* Bi1 Dy1 Se4 Tl2 (space group P2/m): r2SCAN+rVV10 heat of formation -1.05 eV atom⁻¹
* B6 Nb2 Ta2 Ti1 (space group Cmmm): DFT (r2SCAN) heat of formation -0.92 eV atom⁻¹
* Ir2 Mg3 Rh1 Y3 (space group P-62m): DFT (r2SCAN) heat of formation -0.69 eV atom⁻¹
* Ba2MgAg (space group Amm2): DFT (r2SCAN) heat of formation -0.12 eV atom⁻¹
* Mn4GaSnC2 (space group P-6m2): DFT (r2SCAN) heat of formation -0.03 eV atom⁻¹
* Na3 Ni1 O8 Sn3 (space group R-3m): r2SCAN+U heat of formation -1.73 eV atom⁻¹
* La1 Pd4 Sr1 (space group F-43m): DFT (r2SCAN) heat of formation -0.74 eV atom⁻¹
* La2Rh2H5 (space group Imma): DFT (r2SCAN) heat of formation -0.63 eV atom⁻¹
* Al1 Bi2 Cs2 K1 (space group Ibam): r2SCAN+rVV10 heat of formation -0.51 eV atom⁻¹
* Tl2CaBr8 (space group C2/m): r2SCAN+rVV10 heat of formation -1.00 eV atom⁻¹
* VTe4I (space group P-1): r2SCAN+rVV10 heat of formation -0.25 eV atom⁻¹
* H1 P1 Sr1 (space group R3m): DFT (r2SCAN) heat of formation -0.90 eV atom⁻¹
* Cl6 Li1 Pu1 (space group P-31m): r2SCAN+rVV10 heat of formation -1.80 eV atom⁻¹
* F3 Na1 Rb1 Tl1 (space group P2_1/m): DFT (r2SCAN) heat of formation -2.51 eV atom⁻¹
* Ca1 Ni2 O4 (space group C2/c): r2SCAN+U heat of formation -1.59 eV atom⁻¹
* C14H16CuN2O6 (space group P-1): r2SCAN+rVV10 heat of formation -0.36 eV atom⁻¹
* C4H8N2OS (space group P2_1/c): r2SCAN+rVV10 heat of formation -0.30 eV atom⁻¹
* C4H8N2O (space group P2_1/c): r2SCAN+rVV10 heat of formation -0.29 eV atom⁻¹
* Er3 Ga5 O12 (space group Ia-3d): DFT (r2SCAN) heat of formation -2.85 eV atom⁻¹
* Al1 Hf1 Rh1 (space group P-62m): DFT (r2SCAN) heat of formation -0.90 eV atom⁻¹
* Ba3ZnRuIrO9 (space group P-3m1): DFT (r2SCAN) heat of formation -2.03 eV atom⁻¹
* Fe1 O12 P3 Ti1 Zn1 (space group R3c): r2SCAN+U heat of formation -2.47 eV atom⁻¹
* Al4 Au3 Ba2 Ga1 (space group P-4m2): DFT (r2SCAN) heat of formation -0.59 eV atom⁻¹
* LaIn2PuTe4 (space group P2/m): r2SCAN+rVV10 heat of formation -1.08 eV atom⁻¹